DFT results

Q: What does HISS give for Ba2CaLaSb2 (P-4m2, #115) (cell parameters taken from Ba2CaScSb2) (remark: without LO-TO splitting)?
A: The ω_max(Γ) is 182 cm-1.

Q: What does hybrid DFT (HSE06) give for Ag2Sn3 (P-3m1, #164) (remark: without LO-TO splitting)?
A: The ω_max(Γ) is 118 cm-1.

Task: estimate the DFT-PBEsol result for BiInNa2Se4 (P2/m, #10) (remark: without LO-TO splitting).
Answer: ω_max(Γ) 185 cm-1

Q: What does DFT (r2SCAN) give for CuSc2InN (P4/mmm) (remark: without LO-TO splitting)?
A: The ω_max(Γ) is 460 cm-1.

Q: What does SevenNet-0 (machine-learned potential) give for Ge3Si3C2 (Pmm2) (at 4.5 GPa) (remark: doubtful: it relaxed to a cell whose proportions differ from the given one's by over 8%; without LO-TO splitting)?
A: The ω_max(Γ) is 730 cm-1.

Q: What does DFT (r2SCAN) give for K2Na2Te4Ti (C222, #21) (remark: without LO-TO splitting)?
A: The ω_max(Γ) is 288 cm-1.

Task: estimate the r²SCAN+D3(BJ) result for In2Ga2Se3Te (Cm) (-1% biaxial strain in the (100) plane) (remark: without LO-TO splitting).
Answer: ω_max(Γ) 285 cm-1

Task: estimate the rVV10 result for InAlS3 (C2/m) (remark: without LO-TO splitting).
Answer: ω_max(Γ) 463 cm-1

Task: estimate the hybrid DFT (HSE06) result for BaHgIn3 (I-4m2, #119) (remark: without LO-TO splitting).
Answer: ω_max(Γ) 154 cm-1

Task: estimate the DFT-PBEsol result for B2GaNP2 (P3m1, #156) (remark: without LO-TO splitting).
Answer: ω_max(Γ) 920 cm-1

Q: What does DFT (r2SCAN) give for Mo2Ni6Ru3W (C2/m, #12) (ε_biax = -3.6% in the (001) plane, all other strains zero) (remark: without LO-TO splitting)?
A: The ω_max(Γ) is 312 cm-1.

Q: What does GFN1-xTB (tight binding) give for Pb6SSe5 (C2/m) (remark: without LO-TO splitting)?
A: The ω_max(Γ) is 235 cm-1.